First-principles data

At the optB88-vdW//rev-vdW-DF2 level, the reaction Rh(CH2CHCHCH2)(Cp)* → Rh(cyclo[CCHCHCHCH])(CH2CHCHCH2)* + H* on Rh(111) precovered with 12.7 H per nm² (1.57 nm² cell) (remark: the same calculation in rev-vdW-DF2 missed its lab check on clean surfaces' barriers; the barrier may be too high, as the path starts above the reactants' lowest state) shows a transition-state energy relative to the gas-phase reactant of -0.57 eV and a change in transition-state energy from the clean surface, with both energies relative to the gas of 1.66 eV.
At the LDA level, polar orthorhombic (Pca21) Hf0.5Zr0.5O2 with Al on 12.5% of the cation sites and Mo on 6.25% of the cation sites (stress-free, one quasi-random Hf13Zr13Al4Mo2O64 cell) (remark: not checked against measurements) shows an a-axis length of 5.195 Å, a lattice parameter b of 4.945 Å and a c-axis lattice parameter of 4.978 Å.
At the G0W0@ωB97X-D3(BJ)//ωB97X-D3(BJ) level, gaseous 1-C4F8 (name: octafluoro-1-butene) (remark: not checked against measurements) shows a binding energy of occupied level 12, counted from the highest, with levels of like energy grouped of 20.9 eV, a binding energy of occupied level 13, counted from the highest, with levels of like energy grouped of 21.3 eV, a binding energy of occupied level 14, counted from the highest, with levels of like energy grouped of 21.6 eV, a binding energy of occupied level 15, counted from the highest, with levels of like energy grouped of 22.6 eV, a binding energy of occupied level 16, counted from the highest, with levels of like energy grouped of 23.8 eV and a binding energy of occupied level 17, counted from the highest, with levels of like energy grouped of 25.8 eV.
At the r2SCAN ΔSCF level, a Zn atom (neighbours O at 1.94, 1.95 and 1.97 Å; H at 1.66 Å; nearest metal Zn at 2.77 Å; 1.66 Å from the defect) at an O vacancy holding two H (charge 0; as two H on metals; the missing O was bonded to 2 In and 2 Zn; nearest metals In at 2.1 Å, Zn at 2.3 Å, In at 2.4 Å, Zn at 2.6 Å and Zn at 3.7 Å) in amorphous In-Ga-Zn-O (In:Ga:Zn = 5:1:3) (remark: not checked against measurements; a learned potential made the glass) shows a core-electron binding energy shift ΔCEBE of Zn 2p from the Zn mean in the defect-free film of 0.28 eV.
At the ωB97M-V//ωB97X-D3(BJ) level, the gas-phase dissociation WCl5(OtBu)⁻ → WCl5⁻ + OtBu (remark: not checked against measurements; far from the other functionals) shows a dissociation energy at 0 K of 3.17 eV.
At the HSE06 on r2SCAN geometries level, an O atom (bonded to 2 In and 2 Zn; 3.34 Å from the defect) at an O vacancy holding two H (charge 0; as two H on metals; the missing O was bonded to 1 In, 1 Ga and 2 Zn; nearest metals Ga at 1.8 Å, Zn at 2.1 Å, In at 2.4 Å, Zn at 2.6 Å and Ga at 3.3 Å) in amorphous In-Ga-Zn-O (In:Ga:Zn = 1:1:4) (remark: such values missed their lab check; a learned potential made the glass) shows a ¹⁷O quadrupolar coupling constant C_Q of 3.50 MHz.
At the r²SCAN level, an iron-for-gallium substitution (FeGa) in corundum-type Ga2O3 (q = +2, 3 unpaired spins) shows a Fe self-force constant along the softest principal axis of 29.0 eV/Å², a Fe self-force constant in the principal direction of intermediate stiffness of 32.1 eV/Å² and an on-site spring constant k_max of iron in the direction of greatest stiffness of 32.1 eV/Å².
According to r²SCAN, an In atom (bonded to 5 O; 2.59 Å from the defect) at an O vacancy holding two H (charge 0; as two H on metals; the missing O was bonded to 2 In and 2 Ga; nearest metals Ga at 2.2 Å, In at 2.3 Å, In at 2.4 Å, Ga at 2.5 Å and In at 3.4 Å) in amorphous In-Ga-Zn-O (In:Ga:Zn = 2:3:1) (remark: not checked against measurements; a learned potential made the glass; with the core hole its sign may differ) has an initial-state indium 1s core-electron binding energy minus its mean value in the film without defects of -0.45 eV and a defect-induced initial-state shift in the In 1s binding energy of the same atom of -0.12 eV.
At the HSE level, a platinum-for-hafnium substitution (PtHf) in ordered Hf0.5Zr0.5O2 [Pc] (polar orthorhombic phase, Hf and Zr in alternate (001) planes, charge -3, spin 1/2, about C1 symmetry, nucleus: Pt with 3 O at 2.00 to 2.26 Å, 1 Zr at 2.77 Å and 1 Hf at 2.94 Å, part of the defect and with the most spin) (remark: transition-metal guests' couplings missed their lab check; this charge is never the stable one; the orbital term is left out, and may be large) shows an anisotropic ¹⁹⁵Pt hyperfine coupling constant b (A∥ = a + 2b) of -215 MHz.
At the r²SCAN level, a Ga atom (bonded to 4 O; 3.63 Å from the defect) at an O vacancy (charge +2; the missing O was bonded to 2 Ga and 2 Zn; nearest metals Zn at 2.1 Å, Ga at 2.5 Å, Zn at 2.5 Å, Ga at 3.3 Å and Ga at 3.3 Å) in amorphous In-Ga-Zn-O (In:Ga:Zn = 1:3:6) (remark: such values missed their lab check; a learned potential made the glass; includes a lasting rearrangement of the glass) shows a ⁷¹Ga C_Q of -17.8 MHz and an asymmetry ηQ of the quadrupole coupling tensor of 0.51.
At the finite-field PBEsol level, those unreacted Si-H bonds that were held in place (6 per cell) around the step SiH2Cl2(g) → SiH2Cl* + Cl* (at two neighbouring top atoms (bare Si and bare Si)) on otherwise H-passivated (111) surface of Si (1.2 nm² supercell) (remark: not checked against measurements; the product may have lower forms; each bond is taken as a local mode) shows a post-reaction IR intensity summed over their stretching modes, with the field perpendicular to the surface of 37 km/mol.
At the HSE level, a ruthenium-for-aluminum substitution (RuAl) in α-Al2O3 (charge 0, spin 1/2, about C3 symmetry, nucleus: O with 3 Al at 1.85 to 2.02 Å and 1 Ru at 2.03 Å, 2.03 Å from the atom with the most spin, mean of 3 alike) shows a smallest-magnitude principal value of the ¹⁷O hyperfine tensor of 2.55 MHz, a ¹⁷O principal hyperfine coupling constant (middle by magnitude) of 3.92 MHz, a ¹⁷O A-tensor eigenvalue of largest magnitude of -8.78 MHz and a core contribution to the ¹⁷O Fermi contact term of 1.79 MHz.
At the PBE0-D3(BJ)/SMD//B3LYP-D4 level, the aqueous cleavage of the Ga-N bond of Ga(OH)F(H2O)-NHGa(OH)2(H2O) (a cluster model of GaN) by HF (3 further explicit waters, etchant at 1 mol/L, a path on which the metal first binds the new group) (remark: this method missed its lab check; includes the metal's uptake of water; the metal may hold too few waters; forms with a further bridge, which can be much lower, were left out) shows a ΔG of the reactant complex vs. separated reactants (25 °C) of -16.3 kJ/mol, a ΔG_TS1 relative to the sum of the isolated reactants (Ga–F bond making, T = 25 °C) of 8.3 kJ/mol, a ΔG(INT) relative to isolated reactants (bond unbroken, new metal-bound group other than H₂O, T = 25 °C) of -17.2 kJ/mol, a ΔG_TS2 relative to the free reactants (Ga-N breaking, T = 25 °C) of 44.5 kJ/mol and a Gibbs free energy of the product complex relative to the separated reactants at 25 °C of -38.7 kJ/mol.
At the r2SCAN+rVV10 level, Br adsorbed on clean Ru(10-10), coverage 8.7 nm⁻² (surface unit cell of 0.92 nm²) (remark: from a provisional projection; r2SCAN+rVV10's magnetism here may be an artefact) shows a mean Br-Ru ICOHP for added Br bonded to 3 Ru of -1.66 eV and a mean bromine–ruthenium bond order (ICOBI) for added bromine bound to 3 Ru of 0.26.
At the LDA level, rock salt-type AlN:Mg,W (12.5% Mg, 4.17% W, relative to all cations) (fully relaxed, single Al40Mg6W2N48 SQS) (remark: the same calculation in r2SCAN+rVV10 missed its lab check) shows an energy above the wurtzite phase of 78.1 meV per formula unit.
According to ωB97M-V/SMD//B3LYP-D4 with no outer waters, aqueous-phase [Sb(C6H4O2)(OH)4]− (octahedral, singlet, ligand bound by 2 phenolic O; ligand, in any protonation state: catecholate) has a HOMO energy level (E_HOMO) of -7.860 eV, an E_LUMO (possibly a diffuse state) of 0.404 eV, an implicit-solvent free energy of solvation of -261.9 kJ/mol and a magnitude of the dipole moment with the center of mass as origin of 0.93 D.
At the RPBE//r2SCAN+rVV10 level, the ligand transfer F* + SiHCl(CH3)2 → Cl* + SiHF(CH3)2, which hands Cl to a top Sn atom (originally bonded to 5 O and 1 F) on fluorine-terminated rutile SnO2(110) at 9.3 F nm⁻² (surface unit cell of 1.29 nm²) (remark: r2SCAN+rVV10 missed its lab check on barriers; a lower path may exist; sensitive to the slab's thickness) shows a forward activation barrier starting from the adsorbed reactant of 1.60 eV, a transition-state energy vs. reactants at infinite separation of 1.73 eV, a reverse reaction barrier with the products still adsorbed of 1.93 eV and an effective activation energy Ea,eff (largest uphill climb from any state to a later one, desorption included) of 1.73 eV.
According to HSE06-D3(BJ)//r2SCAN+rVV10 with a ωB97M-V cluster correction, the reaction N-SiH2(NEt2)* + NH2 → N-SiH(NH2)(NEt2)* + H (ligand's substitution by a radical; following N-H* + SiH2(NEt2)2 → N-SiH2(NEt2)* + HNEt2; the grafted Si is bonded to one NH of the surface) on (0001) surface of β-Si3N4 covered by 6.0 NH2 and 6.0 NH per nm² (surface cell area 1.50 nm²) (remark: not checked against measurements) has a reaction energy ΔE, separated reactants → separated products of -0.83 eV, a product-complex energy relative to the separated reactants (products adsorbed, not yet desorbed) of -0.82 eV and an energy required to desorb the gaseous product of -0.02 eV.
At the LAK with a full core hole on r2SCAN geometries level, an O atom (neighbours Zn at 1.88 Å (which has 4 O), In at 2.09 Å (5 O), In at 2.09 Å (6 O)) in a-InGaZnO4 (cooling rate 3 K/ps) (defect-free, melt-quenched sample 8, broadened by 1 eV, energy scale aligned to the experimental peak of ZnO) (remark: not checked against measurements; a learned potential made the glass) shows an O K-edge XANES peak height (absolute cross section, peak 1 of 3) of 1.00 Mb, a σ_peak (O K-edge, 2nd of 3 peaks) of 0.59 Mb and an oxygen K-edge X-ray absorption cross section at peak 3 of 3 of 0.52 Mb.
At the r²SCAN level, cobalt at the coherent Ir(111)//Ru(0001) interphase boundary (areal solute density 1/0.77 nm⁻², commensurate 1:1 surface cells, θ = 0°, ε(Ru) = 0.5%, 0.5%) (remark: not checked against measurements; an idealized interface, with no sites tried inside the Ru) shows an energy change on moving the solute from a substitutional site in bulk Ir to the most stable segregation site of 0.03 eV.
At the r2SCAN on r2SCAN+rVV10 geometries level, one H2O molecule in In2O3 in non-crystalline form (most stable site in a single supercell, center 1.82 Å from the nearest unperturbed host atom, shortest guest–host distance d(H–O) = 1.30 Å) (remark: not checked against measurements; a learned potential made the glass; for the intact gas, which may also react with the glass; a lower site may be missing) shows an incorporation energy relative to the isolated gas species (negative if bound) of 0.23 eV.
At the HSE level, an aluminum–hafnium defect pair (AlY–HfY) in cubic Y2O3 (charge 0, spin 1/2, on the Y site with 6 O at a mean 2.28 Å and the Y site with 6 O at a mean 2.28 Å, about C1 symmetry, nucleus: Y with 6 O at 2.30 to 2.36 Å, 3.77 Å from the atom with the most spin) (remark: hardly checked against measurements for such a metal; the orbital term is left out, and may be large; the isotropic part lacks core polarization) shows a ⁸⁹Y principal hyperfine coupling constant (smallest in magnitude) of -30.3 MHz, a ⁸⁹Y principal hyperfine coupling constant (intermediate in magnitude) of -31.3 MHz and a largest-magnitude principal value of the ⁸⁹Y hyperfine tensor of -40.8 MHz.
At the PBEsol ΔSCF on HSE06 geometries level, an O atom (bonded to 2 Ge at 1.74 to 1.77 Å with an angle of 128°; 3.2 Å from the defect's centre; 0.6 Å into the amorphous GeO2 from the interface) at a Ge dangling bond (backed by three Ge) with added F (charge 0; 0.7 Å into the Ge from the interface) in a stack of nitrided GeO2 film on the Ge(001) substrate (remark: atoms' shifts narrowly missed their lab check; one small model of the interface) shows a defect-induced shift in the O 1s binding energy of the same atom of -0.14 eV, a ΔEB^initial(O 1s) vs. the same atom without the defect of -0.24 eV and a final-state relaxation contribution to the O 1s BE shift vs. the same atom with no defect of 0.10 eV.
According to r2SCAN+rVV10, CoCp(CO)2 adsorbed on bare GaAs(110) (molecular adsorbate, areal density 0.74 nm⁻²) has a net QTAIM charge of the adsorbate of 0.16 e and a VL shift upon adsorption of -1.05 eV.